At the HSE06 level, the (11-20) surface of Ti2GaC (space group R3m) (6.1 Å film) shows a calculated energy gap of 0.00 eV.
At the BLYP level, a Li-for-Na substitution (Li<sub>Na</sub>) (site 1 of 2) in rhombohedral KNa<sub>2</sub>LaCl<sub>6</sub> (potassium sodium lanthanum chloride) (space group R3, no. 146) (substituted fraction x = 1/6) (remark: doubtful: it includes the strain energy of another functional's geometry) shows an energy of substitution of 0.14 eV.